DFT results

Calculations on ScZr2Al in I4/mmm with r2SCAN yield a resistivity at 300 K of 42 μΩ cm.
Calculations on AgIrCu₂ in Pmmm with PBEsol yield a resistivity at 300 K of 17 μΩ cm.
Calculations on Cu₃Mg in I4/mmm with PBEsol yield a resistivity at 300 K of 3 μΩ cm.
With PBEsol, we obtain for PtRhHf in Imm2 (at the lattice parameters of TaRhPt) a resistivity at 300 K of 22 μΩ cm.